Simulation summary

Crystal	Case	Theory	Remark	Result
α-cristobalite SiO2(101) with 2.4 OSiMe3 and 2.4 OH per nm²	etch step (*O)Si(CH3)3 + FNO(g) → (*O)SiF(CH3)2 + CH3(NO)(g) (FNO replacing CH3), 1.63 nm² cell	HSE06-D3(BJ)//r2SCAN+rVV10	not checked against measurements; a better way to the gas may need less; a structure isn't fully relaxed	desorption energy of the gaseous product 0.37 eV
Ir(111) with 1.0 Br per nm² on its terrace	etch step *Ir + *Br → IrBr(g) (the Ir is an adatom, and takes Br from the terrace), 1.02 nm² cell	rev-vdW-DF2//r2SCAN+rVV10	not checked against measurements; the open-shell product is less sure	desorption energy of the gaseous product 5.42 eV; desorption energy of the gaseous product (from its lowest adsorbed form found) 5.87 eV
Mo(110) with its terrace covered by 0.9 F per nm²	etch step *MoF3 + *F → MoF4(g) (the Mo is an adatom, and takes F from the terrace), 1.12 nm² cell	rev-vdW-DF2//r2SCAN+rVV10	not checked against measurements; a structure isn't fully relaxed; the open-shell product is less sure	desorption energy of the gaseous product (from its lowest adsorbed form found) 4.32 eV
hydrogen-passivated germanium (001) surface with 2×1 periodicity	reaction H* + H* → H2(g) (recombinative desorption; both atoms leave one Ge atom) with both atoms from the first of two neighbouring top atoms that aren't dimerised (GeH-H and GeH-H), 2.56 nm² cell	RPBE//r2SCAN+rVV10	not checked against measurements; includes a rearrangement after desorption	desorption energy of the gaseous product -0.37 eV
amorphous HfO₂ with 6.7 OH/nm²	reaction O-H* + O-Hf(C5H5)(NMe2)2* → (O)2Hf(C5H5)(NMe2)* + HNMe2 (later ligand exchange; following O-H* + HfCp(NMe2)3 → O-Hf(C5H5)(NMe2)2* + HNMe2; the grafted Hf is bonded to one O and one OH of the surface), 1.19 nm² cell	RPBE//r2SCAN+rVV10	not checked against measurements; includes a rearrangement after desorption; one patch of a glass that a learned potential made	desorption energy of the gaseous product -0.79 eV
chlorine-passivated silicon (001) surface with 2×1 periodicity	reaction GeH4(g) + Cl* → GeH3* + HCl(g) (exchange with a surface group; the two bonds swap partners) at a surface Si atom, 2.36 nm² cell	HSE06-D3(BJ)//r2SCAN+rVV10	not checked against measurements; includes a rearrangement after desorption	desorption energy of the gaseous product -0.13 eV
amorphous Si₃N₄ substrate covered with NH₂ at 4.3 per nm² and NH at 4.3 per nm²	etch step (*N)2(*NH)Si(NH2) + H2O(g) → (*N)2(*NH)Si(OH) + NH3(g) (H2O replacing NH2), at the Si that starts bonded to N at 1.71, N at 1.71, N at 1.81 and N at 1.85 Å, whose 1.71 Å bond breaks, 1.16 nm² cell	rev-vdW-DF2//r2SCAN+rVV10	not checked against measurements; a better way to the gas may need less; its edge-sharing tetrahedra may be unusually reactive; one patch of a glass that a learned potential made; one site of one small amorphous model; other bonds change too; the surface is metastable, as it has a lower form	desorption energy of the gaseous product 0.55 eV
Cl-covered Si(001)-2×1	reaction GeH4(g) + Cl* → GeH3* + HCl(g) (exchange with a surface group; the two bonds swap partners) at a surface Ge atom next to Si, 2.36 nm² cell	ωB97M-V//r2SCAN+rVV10	not checked against measurements; includes a rearrangement after desorption	desorption energy of the gaseous product -0.09 eV
Al(111) with its terrace covered by 0.9 F per nm²	etch step *AlF + *F → AlF2(g) (the Al is an adatom, and takes F from the terrace), 1.10 nm² cell	r2SCAN+rVV10	not checked against measurements; the open-shell product is less sure	desorption energy of the gaseous product 2.28 eV
GaN(10-10), with one F on each top Ga and one H on each top N	etch step *GaF + *N + HF(g) + H2O(g) → *GaF-F + *N-H + H2O(g) (HF splitting its H-F bond over GaF and N, with H2O as the proton's relay), 0.99 nm² cell	ωB97M-V//r2SCAN+rVV10	not checked against measurements; includes a rearrangement after desorption	desorption energy of the gaseous product -0.67 eV
bare α-Al2O3(0001)	etch step *OH + *OH → *O + H2O(g) (H2O forming from OH and a neighbouring OH; once the site has reacted with 2 HCl), 1.37 nm² cell	RPBE//r2SCAN+rVV10	not checked against measurements	desorption energy of the gaseous product 0.52 eV
hydroxylated wurtzite ZnO(10-10), with 3.0 terminal OH, 3.0 bridging OH and 3.0 H2O per nm²	reaction O-H* + Hf(NEtMe)4 → O-Hf(NEtMe)3* + HNEtMe (first ligand exchange), 1.34 nm² cell	HSE06-D3(BJ)//r2SCAN+rVV10	not checked against measurements; includes a rearrangement after desorption	desorption energy of the gaseous product -0.31 eV